Crystal, Case, Functional, Remark, Result
amorphous Si3N4 slab terminated by F (4.3 per nm²) and NH (4.3 per nm²), "reaction N-H* + HfCp(NMe2)3 → N-Hf(C5H5)(NMe2)2* + HNMe2 (HfCp(NMe2)3 = (cyclopentadienyl)tris(dimethylamido)hafnium), 1.16 nm² supercell", optB88-vdW//r²SCAN+rVV10, r2SCAN+rVV10 missed its lab check on barriers; crowded by its periodic images; its edge-sharing tetrahedra may be unusually reactive; one patch of a glass that a learned potential made; other bonds change too; the slab has a lower form, ETS relative to the separated reactants -0.55 eV
amorphous SiO2 with 4.1 OH/nm², "reaction [C2H2N3]* + MoO2Cl2 → Cl* + [C2H2N3]MoO2Cl at a full inhibitor layer of 1,2,4-triazole (bound by triazole + OH* → C2H2N3* + H2O; 3.4 per nm²), 1.45 nm² supercell", r²SCAN+rVV10, "not checked against measurements; from a constrained structure, not a true saddle; one patch of a glass that a learned potential made; the slab has a lower form", ETS relative to the separated reactants 0.68 eV; transition-state energy relative to the adsorbed state 1.76 eV